Si3P4 [I-42m]
functional: LAK
net magnetization: 0.00 μ_B/atom